Calculations on the tetragonal P42/nmc phase of HfO2 with P substituting on 12.5% of the cation sublattice, charge-balanced by vacancies on 3.12% of the cation sites (stress-free, one quasi-random Hf27P4O64 cell) with r2SCAN+rVV10 (remark: the tetragonal cell is distorted, and is tetragonal only on average) yield an average Bader charge of P of 3.88 e, an average Bader charge of Hf of 2.73 e and an average Bader charge of O of -1.39 e.